HSE predicts that B on Al's site next to Li on Al's site in wurtzite AlN (P63mc) (charge 0, spin 1, about C1 symmetry, nucleus: B with 4 N at 1.61 to 1.66 Å, part of the defect, 1.61 Å from the atom with the most spin) has a boron-11 quadrupole coupling constant (QCC) of 0.28 MHz, a quadrupole asymmetry parameter of 0.65, a local spin population from Voronoi analysis of -0.013 electrons, a PAW-sphere s spin population of the atom of -0.005 electrons and a p-orbital spin population in the atom's PAW sphere of -0.014 electrons.

r2SCAN on r2SCAN+rVV10 geometries predicts that a C atom (bonded to 3 H and N; one of 6 alike) of intact adsorbed Al(NMe2)3 on pristine α-Al2O3(0001) (adsorption density 0.73 nm⁻²) (remark: partly dissociated, with a bond stretched by over 18%) has a ground-state q_Bader(C) of 0.35 e, a C Bader charge (core-hole state, incl. hole charge) of -0.78 e, a core-hole-induced increase in the adsorbate's Bader electron count (overestimates CT) of 0.11 and a range of initial-state C 1s core-level shifts among like atoms (max − min) of 0.22 eV.

HSE06 on r2SCAN geometries predicts that cubic BN (F-43m) containing 2.7×10²¹ cm⁻³ substitutional Zn on B sites (3.12% site fraction) (periodic neutral impurities, r2SCAN lattice of the undoped host, spin-orbit coupling neglected) (remark: not checked against measurements; its carriers are neither clearly free nor bound; the valence band edge is ill-defined) has a change in energy with doping of the lowest level split from the top of the valence band, for minority spin of -0.603 eV, a spectral weight of the lowest VBM-derived level (minority spin) of 43 %, a doping-induced valence-band-edge shift ΔE_v for the second-lowest split component (minority spin) of 0.678 eV and a spectral weight of the second-lowest-energy component of the split valence band maximum in the minority-spin channel of 52 %.

PBEsol on rescaled r2SCAN geometries predicts that P bound to the Si vacancy in trinickel silicide (Ni3Si) (Pm-3m) (P uptake from PH3 with H2 evolution, at a site bordered by 12 Ni, counting the cost of creating the vacancy by moving one Si to its elemental phase) (remark: not checked against measurements) has a heat of solution without zero-point correction of 0.54 eV and an energy of solution corrected for zero-point vibrations using r2SCAN frequencies of 0.34 eV.